Simulation summary

C13 Fe4 O12 S4 in P-1 by G0W0 with the Bethe-Salpeter equation (from r2SCAN) -> calculated optical gap by G0W0 and the Bethe-Salpeter equation 2.56 eV, energy of the lowest direct exciton by G0W0 and the Bethe-Salpeter equation 2.56 eV, calculated binding energy of the exciton that the optical gap counts 1.66 eV
Po1 S5 Se6 W6 in P31m by r2SCAN+D4 -> density 8.78 g/cm³, energy above competing phases 34 meV/atom
Cu1 H31 I8 N8 O32 in P1 by HSE06+D3 -> energy of formation -0.36 eV/atom
Gd1 S6 Sc3 in P6_3/m by r²SCAN -> volume 23.0 Å³/atom
Al1 In1 N4 Sn1 Zn1 in Pc by r²SCAN -> volume 13.1 Å³/atom
Ga1 Mo1 Si5 W2 in C2 by r²SCAN -> net moment 0.00 μB/atom
strontium magnesium tungstate (Sr2MgWO6) in I4/m by r²SCAN -> density 6.45 g/cm³, energy above competing phases -56 meV/atom, cohesive energy 6.04 eV/atom
Sc3Hf2N5 in I4/mmm by r2SCAN+rVV10 (remark: 100% if the elements aren't told apart) -> share of the equilibrium shape on its main form of face 66 %
manganese aluminum (MnAl) in Pmma by r²SCAN -> shear modulus 66 GPa, Young's modulus 159 GPa
Co1 Li2 Ni1 O4 in P-1 by r2SCAN+U -> density 4.97 g/cm³
Ge12 H1 Mo12 Si12 in Pm, treated as non-magnetic by r²SCAN -> energy of formation -0.28 eV/atom
Al2 Lu1 O6 Y1 in Pmn2_1 by r²SCAN -> energy of formation -3.62 eV/atom